Crystal, Symmetry, Functional, Bulk modulus K [GPa]
AlN₃Sr₃, #176, PET-OMat-S (machine-learned potential), 57